DFT results

CuPN₂ in I4̄2d, No. 122 was studied in DFT-r2SCAN, where its volume equals 10 A^3/atom.
Within PBEsol+D3(BJ), the (112̄0) ordered Mg₀.₂Zn₀.₈S surface in R3m, No. 160 (7.6 Å thick film) (remark: doubtful: it includes the strain energy of another functional's geometry) is found to have a γ_surf of 0.9 J/m².
Within DFT-PBEsol, the (010) surface of Li2ScBiS4 in C2/m (9.4 Å film) is found to have a theoretical bandgap energy of 1.2 eV.
Within optB88-vdW, a neutral C antisite on the Si site in Si₂GeC in P4̄m2, No. 115 (32-atom supercell) is found to have a near-Fermi-level density of states (DOS, window half-width ≈ 0.4 eV) of 0.208 states/eV per atom.
Within DFT-PBEsol, Na₂MgCl₄ in Pbam, No. 55 is found to have a volume of 22 A^3/atom.
Within revTPSS, a H-for-O substitution (next to 2 Fe) in Ba₂FeTaO₆ (barium iron tantalate) in P4/mmm, No. 123 (16.7% H substitution) (remark: doubtful) is found to have a total spin magnetic moment of the cell of 3.84 Bohr magnetons and a largest single-site spin moment (m_max) of 3.410 Bohr magnetons.
Within DFT-PBEsol, MnP-type nickel monosilicide is found to have an E_form of -0.6 eV atom⁻¹. In experiments on it, the formation enthalpy is -21.41 kcal/mol (298 K).
the (1 1 0) Cs₂NiO₂ surface in I4/mmm, No. 139 (9.2 Å thick film) was studied in DFT-PBEsol (remark: doubtful), where its work function φ equals 3.3 eV.
Within DFT-r2SCAN, Y4In3Cu in Im-3m is found to have a transverse sound velocity vt of the polycrystalline aggregate of 2.265 km/s and a θD from the mean sound velocity of 256.0 K.
Within DFT-r2SCAN, a C-for-N substitution (next to 6 Ti) in Ti₃Cr₂N₅ in R3̄m, No. 166 (6.67% C substitution) (remark: not the ground state) is found to have a near-Fermi-level density of states (DOS, window half-width ≈ 0.4 eV) of 0.266 states/eV per atom, a spin polarization P close to the Fermi level of -14.67 %, a total spin magnetic moment of the cell of 15.37 Bohr magnetons and a largest single-site spin moment (m_max) of 2.342 Bohr magnetons.
Within r²SCAN+rVV10, ordered Ta₀.₂₅Nb₀.₇₅ in Fm3̄m, No. 225 is found to have a near-Fermi-level density of states (DOS, window half-width ≈ 0.2 eV) of 1.364 states/eV per atom and a ⟨vF⟩ of 5.547 10⁵ m/s.
K3RbCd4Cl12 in Im-3m was studied in DFT-PBE, where its CBM effective mass equals 0.25 m0.